First-principles data

DFT (r2SCAN) run on BaPdRuSi2 (I-4m2) finished: energy of formation = -0.71 eV/atom